First-principles data

## trigonal ZnPbSeTe (P3m1, #156)
DFT-PBE results
remark: without LO-TO splitting
maximum zone-center phonon frequency (no LO-TO splitting): 178 cm^-1

## orthorhombic TaNbSiGe (Pmmm, #47)
PET-MAD-S 1.6 (machine-learned potential) results
remark: without LO-TO splitting
maximum zone-center phonon frequency (no LO-TO splitting): 345 cm^-1

## cubic intermetallic CoCu3 (Pm-3m, #221)
PET-OMat-S (machine-learned potential) results
remark: without LO-TO splitting
maximum zone-center phonon frequency (no LO-TO splitting): 252 cm^-1

## monoclinic Al4P2AsSb (Cm, #8)
GFN1-xTB (tight binding) results
remark: without LO-TO splitting
maximum zone-center phonon frequency (no LO-TO splitting): 415 cm^-1